DFT results

BeCdSSe (space group Pmc2_1, orthorhombic); GGA-PBEsol; calculated Eg 1.91 eV
CuAu-ordered GaAlAs2, under biaxial strain of -1.5% in the (100) plane; LDA; calculated Eg 0.80 eV
Hg2ZnSTe2 (space group Cm, monoclinic); HISS+SOC; calculated Eg 0.66 eV
HfNbCGa (space group P6_3mc, hexagonal), cell parameters taken from HfNbCSn; HSE; calculated Eg 0.00 eV
NiCuIn4 (space group P4/mmm, tetragonal), P = 1.5 GPa; LDA; calculated Eg 0.00 eV
Nb5TaSn2 (space group P-4m2, tetragonal); r²SCAN; calculated Eg 0.00 eV
CdIn2GeSbAs3 (space group Cm, monoclinic), uniaxial [010] strain of -0.75%; HLE17; calculated Eg 0.00 eV
CdSiPSb (space group I2_12_12_1, orthorhombic); B3PW91; calculated Eg 1.45 eV
CdHfN2 (space group R-3m, rhombohedral); HSE; calculated Eg 2.79 eV
seleninyl difluoride (space group P1, triclinic), P = 3 GPa; B3LYP; calculated Eg 5.30 eV
V2MoCr (space group Fm-3m, cubic), uniaxial [110] strain of +0.75%; HSE; calculated Eg 0.00 eV
Cs2K2Mg4SbAs3 (space group I4mm, tetragonal), under biaxial strain of +0.75% in the (001) plane; GGA-PBEsol; calculated Eg 0.99 eV
In2BAl2Sb5 (space group Imm2, orthorhombic); r²SCAN; calculated Eg 0.21 eV
B8 magnesium telluride, under biaxial strain of +0.5% in the (0001) plane; r²SCAN; calculated Eg 1.37 eV; vs expt.: unstrained MgTe (phase not stated): band gap 3.5 eV (approximate)
Ca2ZnO2ClBr (space group I4mm, tetragonal); HISS; calculated Eg 4.19 eV
LaAlB2O6 (space group R-3, rhombohedral); GGA-PBEsol; calculated Eg 4.68 eV